Simulation summary

HISS gives the (100) surface of ScTe2 (Immm) (11.7 Å film) (remark: doubtful: it includes the strain energy of another functional's geometry) a surface energy γ of 0.6 J m-2.
DFT (r2SCAN) gives a neutral Ga-on-Sc antisite defect (GaSc) in GaIn2Sc2N5 (Immm) (30-atom cell, from the pure elements) a ΔEf of 4.0 eV.
DFT (r2SCAN) predicts that Mn6Mo3CrV2 (I4mm) (remark: doubtful: a missing or small moment may come from starting with too little spin, or none) has a formation energy of 0.2 eV/atom.
PET-OMat-S (machine-learned potential) gives the (001) surface plane of AlHf8 (I4/mmm) (8.5 Å film) a surface energy γ of 1.5 J m-2.
SevenNet-l3i5 (machine-learned potential) gives Mn2NbZr (Fm-3m) a polycrystalline longitudinal sound velocity of 4.794 km/s, a speed of sound (shear waves, polycrystal) of 1.794 km/s and a Debye characteristic temperature from elastic data of 242.0 K.
DFT-LDA predicts that a (110)-oriented film of CuGeP2 (about 8 Å thick (on the ordered crystal's own axes), with Sb for the outermost P) has a work function Φ of 4.9 eV.
hybrid DFT (HSE06) gives Sn5Si (Cmc21) a formation energy of 0.2 eV/atom.
PET-MAD-S 1.6 (machine-learned potential) gives the (110) surface plane of AlRhRuSi (F-43m) (6.2 Å film) a surface energy γ of 2.0 J m-2.
hybrid DFT (HSE06) predicts that B substituting for C (site 4 of 5) in W2Mo2CrC5 (Amm2) (1 in 25) has a substitution energy E_sub of 1.0 eV.
hybrid DFT (HSE06) predicts that Cl substituting for B in YB6 (Pm-3m) (1 in 24) has a density of states within about 0.4 eV of the Fermi energy of 0.110 states/eV per atom.
hybrid DFT (HSE06) gives Pd3ZrSc2 (P4/mmm) (remark: doubtful: it includes the strain energy of another functional's geometry) a formation energy of -0.9 eV/atom.
DFT (PBEsol) predicts that B on the C site (BC) (next to 2 Si and 2 Ti) in Ti2Si3C5 (I-4m2) (1 in 25) has a total magnetization of the cell of 1 μB and a maximum site-projected spin moment of 0.251 μB.